Simulation summary

According to our DFT code (PBE), rhodium (111) with an overlayer of platinum (strain +1%, temperature 150 °C, pressure 100 Pa) has a lowest exchange energy with the second layer of 0.29 eV, a barrier of O + H of 0.80 eV, a barrier of OH + H of 0.21 eV and a log10 of the cleaning time in seconds of -2.75.
At the VASP (RPBE) level, the Cu₃Au/Rh(111) surface shows a lowest exchange energy with the second layer of 0.48 eV, a height of OH above the scaling line of -0.28 eV, an overpotential of oxygen reduction of 1.29 V and an overpotential of hydrogen evolution of 0.12 V.
According to VASP (RPBE), Pd/Pt/Au(111) at +2% strain, 50 °C has a lowest exchange energy with the second layer of -0.07 eV, a CO adsorption energy of -1.76 eV, a M-CO stretch of atop CO of 471 cm⁻¹ and a C-O stretch of atop CO of 2056 cm⁻¹.
According to VASP (RPBE), platinum on rhenium on ruthenium (0001) at a temperature of 200 °C has a lowest exchange energy with the second layer of 1.10 eV, a M-CO stretch of atop CO of 439 cm⁻¹, a C-O stretch of atop CO of 2069 cm⁻¹, a desorption temperature of 253 K and a CO coverage of 0.002 ML.